| crystal | space group | system | theory | remark | result |
|---|---|---|---|---|---|
| zincblende CdTe | F4̄3m, no. 216 | hydrogen–vacancy complex (Hᵢ–V_Te), ground-state structure at each charge state q | DFT-r2SCAN | not checked against measurements | ΔV_rel (q = -1, EF = EV) -42.2 Å^3; relaxation volume for q = -1, EF at the CBM -54.9 Å^3; lower bound over defect orientations of the formation energy change per unit tensile biaxial strain in the (001) plane, charge -1, Fermi level at VBM 26 meV/%; max. slope of formation energy vs. (001) biaxial tensile strain across orientational variants of the defect, q = -1, EF = VBM 156 meV/%; dE_f/dε for uniaxial stress ∥ [110] (ε > 0 in tension, q = -1, EF = E_VBM, min. over orientations) 13 meV/%; formation energy change per unit tensile strain under [110] uniaxial stress, highest value over orientations, q = -1, EF at the valence band maximum 80 meV/% |
| ordered Hf₀.₅Zr₀.₅O₂ | Pc, no. 7 | strontium–strontium complex (Sr_Hf–Sr_Hf), ordered alloy, lowest-energy configuration for each charge state | DFT-HSE06 | not checked against measurements | ΔV_rel (q = -2, EF = EV) 27.5 Å^3; relaxation volume for q = -2, EF at the CBM 24.0 Å^3; dE_f/dε_∥ ((001) biaxial strain, tension positive, charge state -2, EF = E_VBM) -455 meV/%; strain sensitivity of the charged-state formation energy at the VBM, q = -2, uniaxial tensile stress along [100], signed per unit tensile strain -138 meV/% |
| c-BN | - | titanium substituting for boron (Ti_B), ground-state structure at each charge state q | DFT-HSE06 | not checked against measurements | ΔV_rel (q = -1, EF = EV) 13.3 Å^3; relaxation volume for q = -1, EF at the CBM 12.7 Å^3; dE_f/dε_∥ ((001) biaxial strain, tension positive, charge state -1, EF = E_VBM) -521 meV/%; strain sensitivity of the charged-state formation energy at the VBM, q = -1, uniaxial tensile stress along [110], signed per unit tensile strain -263 meV/% |
| HfN | Fm3̄m, no. 225 | Hf vacancy at the cation-centered (111) coherent twin boundary | DFT-r2SCAN | - | relaxation volume at a bulk-like site far from the fault plane -2.7 Å^3 |
| fcc Pt | - | vacancy–nickel complex (V_Pt–Ni_Pt), most stable configuration on the diffusion path | DFT-PBEsol | a rival form or path lies close; this method missed its lab check | V_rel -10.6 Å^3 |
| TiAlN2 | I41/amd | He migration by the interstitial mechanism, at the highest saddle for diffusion along [001], He next to 2 Al and 2 Ti and 3 N | DFT-r2SCAN | rough, from a coarse k-mesh | V_rel 7.2 Å^3 |
| m-ZrO₂ | - | vacancy–tantalum complex (V_O–Ta_Zr), ground-state structure at each charge state q | DFT-HSE06 | not checked against measurements | ΔV_rel (q = +1, EF = EV) -4.5 Å^3; relaxation volume for q = +1, EF at the CBM -5.1 Å^3; dE_f/dε_∥ ((001) biaxial strain, tension positive, charge state +1, EF = E_VBM) 99 meV/%; strain sensitivity of the charged-state formation energy at the VBM, q = +1, uniaxial tensile stress along [100], signed per unit tensile strain 49 meV/% |
| cubic Sc2O3 | Ia-3 | F on O's site next to a vacancy of Sc, in its lowest form at each charge | DFT-r2SCAN | not checked against measurements | ΔV_rel (q = -2, EF = EV) 7.1 Å^3; relaxation volume for q = -2, EF at the CBM 4.5 Å^3; lower bound over defect orientations of the formation energy change per unit tensile biaxial strain in the (001) plane, charge -2, Fermi level at VBM -104 meV/%; max. slope of formation energy vs. (001) biaxial tensile strain across orientational variants of the defect, q = -2, EF = VBM -73 meV/%; dE_f/dε for uniaxial stress ∥ [110] (ε > 0 in tension, q = -2, EF = E_VBM, min. over orientations) -64 meV/%; formation energy change per unit tensile strain under [110] uniaxial stress, highest value over orientations, q = -2, EF at the valence band maximum 7 meV/% |
| monoclinic Ga₂O₃ | - | hydrogen–iron complex (Hᵢ–Fe_Ga), ground-state structure at each charge state q | DD-r2SCAN | the pair may not be bound; not checked against measurements | ΔV_rel (q = +2, EF = EV) 2.5 Å^3; relaxation volume for q = +2, EF at the CBM 16.9 Å^3 |
| diamond-cubic Ge | Fd-3m | vacancy of Ge next to interstitial H, in its lowest form at each charge | DFT-HSE06 | the spin is unsure | ΔV_rel (q = -1, EF = EV) -9.0 Å^3; relaxation volume for q = -1, EF at the CBM -17.2 Å^3; dE_f/dε_∥ ((001) biaxial strain, tension positive, charge state -1, EF = E_VBM) 53 meV/%; dE_f/dε for uniaxial stress ∥ [110] (ε > 0 in tension, q = -1, EF = E_VBM, min. over orientations) -2 meV/%; formation energy change per unit tensile strain under [110] uniaxial stress, highest value over orientations, q = -1, EF at the valence band maximum 54 meV/% |
| Nb₂N | P3̄1m, no. 162 | interstitial chlorine (Clᵢ), most stable configuration, Cl on the site of a displaced N atom, 6 Nb and 1 N neighboring Cl, host N left off lattice positions | DFT-r2SCAN | rough, from a coarse k-mesh | V_rel 14.6 Å^3 |
| alpha-quartz SiO₂ | P3₂21, no. 154 | sodium–boron complex (Naᵢ–B_Si), ground-state structure at each charge state q | DD-r2SCAN | not checked against measurements | defect relaxation volume for q = 0 -2.1 Å^3; dE_f/dε for biaxial strain in the (001) plane, tension positive, q = 0 -23 meV/%; strain derivative of the defect formation energy for uniaxial stress along [100] (tensile strain positive), charge state 0, minimum over defect orientations -35 meV/%; rate of change of the formation energy with uniaxial-stress tensile strain along [100], q = 0, highest value over orientations 35 meV/% |
| TaN | P6̄m2, no. 187 | S bound to the N vacancy, S with 6 Ta and 8 N neighbors | DFT-r2SCAN | rough, from a coarse k-mesh | V_rel 9.0 Å^3 |
| zincblende GaAs | - | interstitial rhodium (Rhᵢ), ground-state structure at each charge state q | DFT-r2SCAN | - | defect relaxation volume for q = 0 10.3 Å^3; biaxial strain coefficient of the defect formation energy ((001) plane, tensile positive), lowest value over all orientations, charge state 0 -84 meV/%; (dE_f/dε_∥)_max over orientations, (001) biaxial strain, tension positive, q = 0 9 meV/%; strain derivative of the defect formation energy for uniaxial stress along [110] (tensile strain positive), charge state 0, minimum over defect orientations -41 meV/%; rate of change of the formation energy with uniaxial-stress tensile strain along [110], q = 0, highest value over orientations 17 meV/% |
| RhSi | Pnma | Ar trapped at a vacancy of Si, Ar next to 6 Rh and 4 Si | DFT-r2SCAN | rough, from a coarse k-mesh | V_rel 11.2 Å^3 |
| 4H-SiC | - | sulfur–gallium complex (S_C–Ga_Si), ground-state structure at each charge state q | DFT-r2SCAN | not checked against measurements | defect relaxation volume for q = 0 14.1 Å^3; dE_f/dε for biaxial strain in the (001) plane, tension positive, q = 0 -398 meV/%; strain derivative of the defect formation energy for uniaxial stress along [100] (tensile strain positive), charge state 0, minimum over defect orientations -164 meV/%; rate of change of the formation energy with uniaxial-stress tensile strain along [100], q = 0, highest value over orientations -150 meV/% |
| wurtzite GaN | P6₃mc, no. 186 | vacancy–manganese complex (V_N–Mn_Ga), ground-state structure at each charge state q | DD-r2SCAN | not checked against measurements | ΔV_rel (q = +1, EF = EV) -0.7 Å^3; relaxation volume for q = +1, EF at the CBM 5.3 Å^3; dE_f/dε_∥ ((001) biaxial strain, tension positive, charge state +1, EF = E_VBM) -91 meV/%; dE_f/dε for uniaxial stress ∥ [100] (ε > 0 in tension, q = +1, EF = E_VBM, min. over orientations) -38 meV/%; formation energy change per unit tensile strain under [100] uniaxial stress, highest value over orientations, q = +1, EF at the valence band maximum -27 meV/% |
| rutile SnO₂ | P4₂/mnm, no. 136 | cobalt substituting for tin (Co_Sn), ground-state structure at each charge state q | DFT-r2SCAN | the spin is unsure; not checked against measurements | ΔV_rel (q = +1, EF = EV) -10.3 Å^3; relaxation volume for q = +1, EF at the CBM -1.8 Å^3 |
| diamond cubic Si | Fd-3m | Se on Si's site next to interstitial Cl, in its lowest form at each charge | DD-r2SCAN | - | ΔV_rel (q = +1, EF = EV) 23.8 Å^3; relaxation volume for q = +1, EF at the CBM 21.1 Å^3; lower bound over defect orientations of the formation energy change per unit tensile biaxial strain in the (001) plane, charge +1, Fermi level at VBM -207 meV/%; max. slope of formation energy vs. (001) biaxial tensile strain across orientational variants of the defect, q = +1, EF = VBM -176 meV/%; dE_f/dε for uniaxial stress ∥ [110] (ε > 0 in tension, q = +1, EF = E_VBM, min. over orientations) -214 meV/%; formation energy change per unit tensile strain under [110] uniaxial stress, highest value over orientations, q = +1, EF at the valence band maximum 20 meV/% |
| wurtzite ZnO | P63mc | Hg on Zn's site, in its lowest form at each charge | DFT-r2SCAN | not checked against measurements | defect relaxation volume for q = 0 9.4 Å^3; dE_f/dε for biaxial strain in the (001) plane, tension positive, q = 0 -85 meV/%; strain derivative of the defect formation energy under uniaxial tension along [100], charge state 0 -22 meV/% |
| α-Al₂O₃ | - | oxygen–yttrium complex (Oᵢ–Y_Al), ground-state structure at each charge state q | DFT-r2SCAN | not checked against measurements | ΔV_rel (q = +1, EF = EV) 22.1 Å^3; relaxation volume for q = +1, EF at the CBM 30.0 Å^3 |
| zincblende GaSb | F4̄3m, no. 216 | interstitial chlorine (Clᵢ), most stable configuration on the diffusion path | DFT-HSE06 | a rival form or path lies close; not checked against measurements | ΔV_rel (q = -1, EF = EV) 23.2 Å^3; relaxation volume for q = -1, EF at the CBM -1.3 Å^3 |
| Ti₅Si₃ | P6₃/mcm, no. 193 | F bound to the Si vacancy, F coordinated by 3 Ti | DFT-r2SCAN | rough, from a coarse k-mesh | V_rel -1.0 Å^3 |
| Cu₃Al | Pmmn, no. 59 | vacancy–oxygen complex (V_Cu–Oᵢ), V_Cu on the 2b site, cell setting with a < b | DFT-r2SCAN | - | ΔV_rel, 192-site supercell 4.0 Å^3; minimum interatomic distance between the defect atom and Al 1.81 Å; d(O–vac) 1.60 Å; Bader charge on the O point-defect atom -1.58 e |
| MoN | Pnma, no. 62 | He bound to the N vacancy, He with 4 Mo and 3 N neighbors | DFT-r2SCAN | rough, from a coarse k-mesh | V_rel 3.3 Å^3 |
| TiAl₃ | I4/mmm, no. 139 | helium diffusing interstitially, highest-energy TS for 3D migration, He coordination: 2 Ti + 4 Al | DFT-r2SCAN | rough, from a coarse k-mesh | V_rel 7.2 Å^3 |
| wurtzite AlN | P6₃mc, no. 186 | calcium–carbon complex (Ca_Al–C_N), ground-state structure at each charge state q | DFT-r2SCAN | the pair may not be bound; not checked against measurements | ΔV_rel (q = -2, EF = EV) 16.9 Å^3; relaxation volume for q = -2, EF at the CBM 3.4 Å^3; dE_f/dε_∥ ((001) biaxial strain, tension positive, charge state -2, EF = E_VBM) -679 meV/%; strain sensitivity of the charged-state formation energy at the VBM, q = -2, uniaxial tensile stress along [100], signed per unit tensile strain -242 meV/% |
| zincblende ZnTe | - | titanium substituting for zinc (Ti_Zn), ground-state structure at each charge state q | DFT-r2SCAN | not checked against measurements | defect relaxation volume for q = 0 10.6 Å^3; dE_f/dε for biaxial strain in the (001) plane, tension positive, q = 0 -30 meV/%; strain derivative of the defect formation energy under uniaxial tension along [110], charge state 0 -15 meV/% |
| MoP | P6̄m2, no. 187 | B bound to the Mo vacancy, B with 3 P and 3 Mo neighbors | DFT-r2SCAN | rough, from a coarse k-mesh | V_rel 0.7 Å^3 |
| Hf | P6₃/mmc, no. 194 | chlorine diffusing interstitially, rate-limiting saddle for diffusion confined to the (001) plane, Cl bonded to 6 Hf, with host Hf atoms pushed off their ideal sites | DFT-r2SCAN | rough, from a coarse k-mesh | V_rel 18.4 Å^3 |
| rhombohedral perovskite LaAlO₃ | - | silicon–magnesium complex (Si_Al–Mg_Al), ground-state structure at each charge state q | DD-r2SCAN | rough, as the host's stress is far from linear; not checked against measurements | ΔV_rel (q = +1, EF = EV) 2.8 Å^3; relaxation volume for q = +1, EF at the CBM 1.5 Å^3 |
| Al | Fm3̄m, no. 225 | iodine diffusing interstitially, at rest: I in an Al site, Al expelled, highest 3D-diffusion saddle, I with 6 Al neighbours, host Al off lattice sites | DFT-r2SCAN | rough, from a coarse k-mesh | V_rel 52.0 Å^3 |